Task: estimate the r2SCAN+rVV10 result for a surface Al atom (bonded to 6 Ni and 4 Al, and to Br of the adsorbate; 0.1 Å below the adsorbate-free surface's top heavy atom; one of 2 alike) beside reacted Br2 (split into 2 × Br (on Al and Ni)) on bare NiAl (110) substrate (coverage = 1.08/nm2) (remark: other products may be lower).
Answer: minimum Al–Ni bond length 2.41 Å, d_max(Al–Ni) 2.60 Å, minimum Al–Al bond length 2.81 Å, max. Al-Al bond distance 2.96 Å and surface–adsorbate Al–Br bond length 2.52 Å